formula  space group  case  method  remark  formation energy [eV]
monoclinic AgAl  C2/m  neutral Al vacancy defect (next to 4 Ag and 8 Al), supercell size: 24 atoms, chemical potential limit: Ag-rich  r²SCAN  -  0.79
tetragonal YAuBi<sub>2</sub>  P4/mmm  neutral Bi vacancy defect, 32-atom supercell, elemental reference states  PBEsol  -  0.53
tetragonal Ag<sub>2</sub>CuVTe<sub>4</sub>  P-42m  neutral Cu-on-Ag antisite, 32-atom supercell, elemental reference states  SevenNet-0 (machine-learned potential)  -  -0.29
orthorhombic Fr<sub>2</sub>PtTe<sub>2</sub>  Immm  neutral Fr vacancy defect, 35-atom supercell, elemental reference states  r²SCAN  -  2.06
rhombohedral Rb<sub>2</sub>FeSe<sub>2</sub>O<sub>6</sub>  R-3m  neutral O self-interstitial, 44-atom supercell, elemental reference states  r2SCAN+rVV10  doubtful: it includes the strain energy of another functional's geometry  -0.58
monoclinic Si<sub>11</sub>C<sub>3</sub>  Cm  neutral Si vacancy defect (site 6 of 11), supercell size: 42 atoms, chemical potential limit: C-rich  HSE06  doubtful: it includes the strain energy of another functional's geometry  1.83
tetragonal Y<sub>5</sub>Zn<sub>2</sub>Bi  I4/mcm  neutral Y vacancy defect (12-fold site), 32-atom supercell, elemental reference states  BEEF-vdW  doubtful: it includes the strain energy of another functional's geometry  1.96
tetragonal ordered Hf<sub>0.5</sub>Zr<sub>0.5</sub>O<sub>2</sub>  I4<sub>1</sub>/a  neutral H interstitial, 24-atom supercell, elemental reference states  r²SCAN  -  3.14
Mg2Rh3In  Cmmm  neutral In vacancy, 54-atom cell, from the pure elements  PET-MAD-S 1.6 (machine-learned potential)  -  3.75
rhombohedral Ti<sub>4</sub>NbCN<sub>4</sub>  R3m  neutral N vacancy defect (site 1 of 4), 40-atom supercell, elemental reference states  PET-OMat-S (machine-learned potential)  -  2.63
rhombohedral Y<sub>2</sub>Ir<sub>3</sub>Ga  R-3m  neutral Ga vacancy defect, 24-atom supercell, elemental reference states  r²SCAN  -  3.03
orthorhombic ordered PbSe<sub>0.5</sub>Te<sub>0.5</sub>  Pmmn  neutral Pb-on-Te antisite, 32-atom supercell, elemental reference states  PBEsol  doubtful  1.89
trigonal ordered LiBa<sub>0.5</sub>Ca<sub>0.5</sub>P  P-3m1  neutral Ca vacancy defect, 54-atom supercell, elemental reference states  HSE06  doubtful: it includes the strain energy of another functional's geometry  3.68
ZrAg3S4  P-43m  neutral Ag vacancy, 32-atom cell, from the pure elements  r²SCAN  -  1.45
triclinic CaPb<sub>3</sub>Zr<sub>4</sub>O<sub>12</sub>  P1  neutral Zr vacancy defect (site 2 of 4), 40-atom supercell, elemental reference states  PET-OMAD-S (machine-learned potential)  -  13.06
Cs2SbSnH  P-1  neutral Sb interstitial, 30-atom cell, from the pure elements  HSE06  doubtful: it includes the strain energy of another functional's geometry  0.85
orthorhombic MgHfNi<sub>2</sub>Bi<sub>2</sub>  Fdd2  neutral Hf self-interstitial, 24-atom supercell, elemental reference states  TM  doubtful: it includes the strain energy of another functional's geometry  2.33
Zn2InAl3O8  R-3m  neutral Al-on-Zn antisite, 28-atom cell, from the pure elements  MS-B86bl  doubtful: it includes the strain energy of another functional's geometry  -0.97
rhombohedral MnRuFeAl  R3m  neutral Fe vacancy defect, 32-atom supercell, elemental reference states  BLYP  doubtful: it includes the strain energy of another functional's geometry  1.06
trigonal InMnGaF<sub>6</sub>  P312  neutral F self-interstitial, 27-atom supercell, elemental reference states  r²SCAN  -  -1.91
orthorhombic AgCu<sub>4</sub>Al<sub>3</sub>  Pmma  neutral B interstitial, 32-atom supercell, elemental reference states  PBEsol  doubtful  2.33
tetragonal Pt<sub>8</sub>Ag  I4/mmm  neutral B interstitial, supercell size: 27 atoms, chemical potential limit: Pt-rich  vdW-DF3-opt2  doubtful: it includes the strain energy of another functional's geometry  -0.36
Mg2Zn2Se3Te  Cm  neutral Te vacancy, 32-atom cell, from the pure elements  r²SCAN  -  3.40
Ba2P7I  P21/m  neutral P vacancy (site 5 of 5), 40-atom cell, from the pure elements  HSE06  doubtful: it includes the strain energy of another functional's geometry  2.24
CsVS2O8  P-3  neutral S interstitial, 36-atom cell, from the pure elements  r2SCAN+D3(BJ)  doubtful: it includes the strain energy of another functional's geometry  2.40
monoclinic Mg<sub>3</sub>Cd<sub>2</sub>Zn<sub>2</sub>O<sub>7</sub>  Cm  neutral Cd-on-Zn antisite (site 2 of 2), 42-atom supercell, elemental reference states  r²SCAN  -  1.06
orthorhombic ordered W<sub>0.5</sub>Mo<sub>0.5</sub>Ru<sub>2</sub>Ir  Amm2  neutral Mo vacancy defect, 32-atom supercell, elemental reference states  r²SCAN  -  3.97
triclinic Nb<sub>10</sub>Ga<sub>3</sub>Sn<sub>3</sub>  P1  neutral Nb vacancy defect (site 5 of 6), 32-atom supercell, elemental reference states  PET-MAD-S 1.6 (machine-learned potential)  -  1.97
hexagonal Mg<sub>15</sub>Si  P-6m2  neutral N interstitial, supercell size: 48 atoms, chemical potential limit: Si-rich  TM  doubtful: it includes the strain energy of another functional's geometry  -1.36
ZnAl4O7  C2/c  neutral O vacancy (site 2 of 4), 48-atom cell, from the pure elements  PBEsol  doubtful: the cell isn't fully relaxed  5.87
monoclinic Zr<sub>2</sub>Ti<sub>3</sub>NbN<sub>6</sub>  Pm  neutral Zr-on-Ti antisite (site 1 of 3), 24-atom supercell, elemental reference states  HSE06  doubtful: it includes the strain energy of another functional's geometry  -0.09
C15 ZrFe<sub>2</sub>  -  neutral Zr vacancy defect, supercell size: 24 atoms, chemical potential limit: Fe-rich  LDA  doubtful: it includes the strain energy of another functional's geometry  3.10